Crystal	Symmetry	Method	Formation energy [eV/atom]
La4TaN5	I4	r²SCAN	-1.50